{"compound": "Cd2HgSeTe2", "space_group": "P3m1", "system": "(11-20) surface, 6.7 Å film", "method": "GGA-PBEsol", "electron affinity [eV]": 4.03}
{"compound": "Ti2W2Cu", "space_group": "Cm", "system": "neutral Va(Cu) center, 25-atom cell, from the pure elements", "method": "optB88-vdW", "remark": "doubtful: it includes the strain energy of another functional's geometry", "E_f [eV]": 1.46}
{"compound": "BaSrHfZrO6", "space_group": "Pmmm", "method": "LDA", "remark": "doubtful: it includes the strain energy of another functional's geometry", "formation energy referenced to the P4/mmm phases of Ba2HfZrO6 and Sr2HfZrO6 [meV per atom]": 1.112}
{"compound": "GeSi7C8", "space_group": "P3m1", "system": "Ga substituting for Si (site 6 of 7), 14.3% Ga", "method": "MS2", "remark": "doubtful", "total spin magnetic moment of the cell [Bohr magnetons]": 0.309, "maximum atom-resolved spin moment [Bohr magnetons]": 0.131}